Formula  Space group  Case  Method  Result
AlSnTi$_2$  P4/mmm  hafnium replacing titanium, 1-in-16 replacement  DFT-r2SCAN  lattice parameter along the a axis 4.100 Å; lattice constant c 4.187 Å; ⟨d$_{NN}$⟩ (dopant site, 12-fold coordination) 2.954 Å; change in average atomic volume 0.997 %
M-type LuO$_4$Ta  C2/c  niobium replacing lutetium, 1-in-4 replacement  DFT-HSE06  lattice parameter along the a axis 6.884 Å; unit cell dimension b 10.76 Å; lattice constant c 5.015 Å; ⟨d$_{NN}$⟩ (dopant site, 8-fold coordination) 2.285 Å; change in average atomic volume -1.967 %
RhTi$_2$  I4/mmm  antimony replacing titanium, x_Sb = 25%  DFT-r2SCAN  lattice parameter along the a axis 2.969 Å; lattice constant c 10.84 Å; ⟨d$_{NN}$⟩ (dopant site, 14-fold coordination) 2.965 Å; change in average atomic volume 4.523 %
MnCo2Al  Fm-3m  Sc substituting for Co, 1 in 16  DFT-r2SCAN  lattice parameter along the a axis 5.734 Å; ⟨d$_{NN}$⟩ (dopant site, 8-fold coordination) 2.611 Å; change in average atomic volume 3.933 %
Ti2Pt2InBi  Fdd2  Au substituting for Pt, 1 in 8  DFT-r2SCAN  lattice parameter along the a axis 8.888 Å; unit cell dimension b 8.875 Å; lattice constant c 12.61 Å; ⟨d$_{NN}$⟩ (dopant site, 8-fold coordination) 2.767 Å; change in average atomic volume 1.123 %
AgCu$_9$  Pmmm  -  DFT-r2SCAN  lattice parameter along the a axis 2.583 Å; unit cell dimension b 3.574 Å; lattice constant c 13.07 Å
Ge$_2$Hf$_2$Pd  P4/mbm  aluminum replacing germanium, 1-in-12 replacement  DFT-r2SCAN  lattice parameter along the a axis 6.564 Å; lattice constant c 4.043 Å; ⟨d$_{NN}$⟩ (dopant site, 9-fold coordination) 2.713 Å; change in average atomic volume 0.176 %
AgCuInSc  F$\bar{4}$3m  platinum replacing copper, 1-in-8 replacement  DFT-PBEsol  lattice parameter along the a axis 6.525 Å; ⟨d$_{NN}$⟩ (dopant site, 8-fold coordination) 2.834 Å; change in average atomic volume 0.529 %
As$_3$In$_4$P  Pmn2$_1$  -  DFT-r2SCAN  lattice parameter along the a axis 4.285 Å; unit cell dimension b 17.14 Å; lattice constant c 6.049 Å
AgMgSr$_2$  Fm$\bar{3}$m  barium replacing strontium, 1-in-16 replacement  DFT-r2SCAN  lattice parameter along the a axis 8.114 Å; ⟨d$_{NN}$⟩ (dopant site, 8-fold coordination) 3.584 Å; change in average atomic volume 0.860 %
Ga$_4$In$_2$S$_3$Te$_3$  -  bismuth replacing tellurium (next to 3 Ga) in a sheet, 1-in-9 replacement  DFT-r2SCAN  lattice parameter along the a axis 3.873 Å; unit cell dimension b 22.89 Å; distance between the outermost atomic planes 5.607 Å; ⟨d$_{NN}$⟩ (dopant site, 3-fold coordination) 2.788 Å; areal strain based on area per atom -1.243 %
Sc4HfTiO10  Cm  Hg substituting for Sc (site 1 of 4), 1 in 12  DFT-HSE06  lattice parameter along the a axis 10.26 Å; unit cell dimension b 3.906 Å; lattice constant c 10.43 Å; ⟨d$_{NN}$⟩ (dopant site, 6-fold coordination) 2.269 Å; change in average atomic volume 1.291 %
CuIn$_5$  I4/mcm  -  DFT-r2SCAN  lattice parameter along the a axis 7.007 Å; lattice constant c 11.40 Å; D$_{calc}$ 7.567 g/cm^3; mean nearest-neighbour distance 2.899 Å; closest atom–atom distance 2.850 Å
rock-salt AsIn  -  aluminum replacing indium, 1-in-16 replacement  DFT-PBEsol  lattice parameter along the a axis 5.629 Å; ⟨d$_{NN}$⟩ (dopant site, 6-fold coordination) 2.650 Å; change in average atomic volume -1.027 %
Mg4Pt2PdAu  R-3m  Cu substituting for Pt, 1 in 8  DFT-r2SCAN  lattice parameter along the a axis 4.490 Å; lattice constant c 22.00 Å; ⟨d$_{NN}$⟩ (dopant site, 8-fold coordination) 2.767 Å; change in average atomic volume -0.051 %
Pd$_{12}$Sn$_3$W  P4/mmm  -  DFT-r2SCAN  lattice parameter along the a axis 3.966 Å; lattice constant c 16.01 Å
LaScSe$_2$  R$\bar{3}$m  -  DFT-r2SCAN  lattice parameter along the a axis 4.027 Å; lattice constant c 20.63 Å; D$_{calc}$ 5.875 g/cm^3; mean nearest-neighbour distance 2.827 Å; closest atom–atom distance 2.756 Å
AsGa$_2$In$_3$P$_4$  Cm  lead replacing gallium (site 2 of 2), 1-in-6 replacement  DFT-r2SCAN  lattice parameter along the a axis 13.59 Å; unit cell dimension b 4.141 Å; lattice constant c 10.06 Å; ⟨d$_{NN}$⟩ (dopant site, 4-fold coordination) 2.693 Å; change in average atomic volume 3.295 %
TaNi  P4/nmm  V substituting for Ta, 1 in 16  DFT-r2SCAN  lattice parameter along the a axis 3.131 Å; lattice constant c 5.759 Å; ⟨d$_{NN}$⟩ (dopant site, 14-fold coordination) 2.824 Å; change in average atomic volume -0.989 %
PtS$_8$Se$_2$Sn$_4$  Cm  -  r2SCAN+D3(BJ)  lattice parameter along the a axis 22.21 Å; unit cell dimension b 3.673 Å; lattice constant c 8.768 Å
MgZn$_2$Zr  P4/mmm  -  DFT-r2SCAN  lattice parameter along the a axis 3.135 Å; lattice constant c 7.197 Å; D$_{calc}$ 5.782 g/cm^3; mean nearest-neighbour distance 2.830 Å; closest atom–atom distance 2.805 Å
GeHfSe$_4$  I4$_1$/a  -  DFT-r2SCAN  lattice parameter along the a axis 6.262 Å; lattice constant c 13.92 Å; D$_{calc}$ 6.899 g/cm^3; mean nearest-neighbour distance 2.480 Å; avg. distance from Hf to its 8 NNs 2.795 Å
AlAs$_4$Ga$_3$  P$\bar{4}$m2  silicon replacing gallium (site 1 of 2), x_Si = 8.33%  DFT-r2SCAN  lattice parameter along the a axis 4.031 Å; lattice constant c 11.24 Å; ⟨d$_{NN}$⟩ (dopant site, 4-fold coordination) 2.400 Å; change in average atomic volume 0.243 %
Ca$_5$Cu$_2$In  Fmmm  -  DFT-PBEsol  lattice parameter along the a axis 11.04 Å; unit cell dimension b 11.06 Å; lattice constant c 14.50 Å